Simulation summary

| crystal | case | theory | remark | force acting on the projectile [eV/Å] | distance r from the incident particle to the nearest F atom [Å] | projectile depth d below the host's uppermost atom (d < 0 above it) [Å] | projectile kinetic energy [eV] |
|---|---|---|---|---|---|---|---|
| fluorine-terminated silicon (100) in the 2×1 reconstruction (one F at each end of every dimer) | one impact of a neutral 25 eV Kr atom, θ = 0°, impact point 0.1 Å from the uppermost Si atom, impact parameter 0.59 Å to an F at +1.5 Å and 0.10 Å to an Si at 0 Å relative to the top, T_s = 0 K, at the instant of maximum projectile force | r²SCAN molecular dynamics | one trajectory, not a mean | 17.2 | 1.80 | -2.88 | 16.30 |